Computed values

HSE predicts that In2Se4Sn (#12) has a theoretical minimum direct energy gap of 0.83 eV and a theoretical Eg (with SOC) of 0.12 eV. r²SCAN, from the Fermi surface gives Ti4Cd3 (I4/mmm) a ⟨ħω_p⟩ of 3.79 eV.